Calculated properties

crystal, space group, method, result
Al2Ag3Rb, #191, DFT-r2SCAN, heat of formation 0.04 eV/atom
SnCd2SiAs4, #82, DFT-r2SCAN, modulus of rigidity 30 GPa; elastic modulus (E) 76 GPa
RuCoF6, #148, DFT-r2SCAN, maximum local magnetic moment 2.64 μB; magnetization 0.00 T
CdTm2Ge2(310), #127, DFT-r2SCAN, work function φ 3.78 eV